Simulation summary

At the DFT-r2SCAN level, tetragonal calcium rhodium beryllium germanide (CaRh4Be2Ge2) in No. 139 shows a bulk modulus of 139 GPa.
At the DFT-r2SCAN level, La4AsTe3 in P63/mmc shows a bulk modulus of 60 GPa.
According to DFT-r2SCAN, NaSrN in P-62m has a bulk modulus of 59 GPa.
According to r²SCAN+rVV10, cubic potassium strontium uranium oxide (K4SrU3O12) in No. 229 has a bulk modulus of 108 GPa.
At the DFT-r2SCAN level, orthorhombic ytterbium rhenium boride (YbReB4) in No. 65 shows a bulk modulus of 224 GPa.
According to DFT-r2SCAN, Co5Ni3B7 in Imm2 has a bulk modulus of 277 GPa.
At the DFT-PBE level, tetragonal HfZrNi intermetallic in No. 127 shows a bulk modulus of 125 GPa.
At the DFT-r2SCAN level, cubic cesium hexafluorobismuthate (CsBiF6) in No. 225 shows a bulk modulus of 10 GPa.
At the DFT-r2SCAN level, Li5NCl2 in R-3m shows a bulk modulus of 40 GPa.
At the DFT-r2SCAN level, orthorhombic niobium nickel boride (NbNiB2) in No. 62 shows a bulk modulus of 278 GPa.
At the DFT-r2SCAN level, orthorhombic BaPdIn2 intermetallic in No. 63 shows a bulk modulus of 45 GPa.
At the DFT-PBE level, orthorhombic thulium cobaltite (TmCoO3) in No. 62 shows a bulk modulus of 205 GPa.
At the DFT-r2SCAN level, alpha-lithium gallate shows a bulk modulus of 141 GPa.
At the DFT-PBE level, Ni2VGa in Fm-3m shows a bulk modulus of 185 GPa.
According to r²SCAN+rVV10, thallium indium disulfide-III has a bulk modulus of 57 GPa.
At the DFT-r2SCAN level, Hf2BI in P63/mmc shows a bulk modulus of 91 GPa.
At the DFT-r2SCAN level, tetragonal Th2SbTe in No. 123 shows a bulk modulus of 86 GPa.
According to DFT-r2SCAN, orthorhombic YPt2 intermetallic in No. 63 (NSP calculation) has a bulk modulus of 155 GPa.
At the r²SCAN+rVV10 level, tetragonal MnLa2O2Cl4 in No. 115 shows a bulk modulus of 46 GPa.
At the DFT-r2SCAN level, tetragonal PbGeO4 in No. 88 shows a bulk modulus of 155 GPa.
At the r²SCAN+rVV10 level, triclinic NbXeBr5 in No. 2 shows a bulk modulus of 9 GPa.
According to DFT-r2SCAN, A15 V3Sb has a bulk modulus of 188 GPa.
At the DFT-r2SCAN level, LaMg4Si3 in P4/mmm shows a bulk modulus of 65 GPa.
At the DFT-PBE level, cubic CaMgAg2 intermetallic in No. 225 shows a bulk modulus of 47 GPa.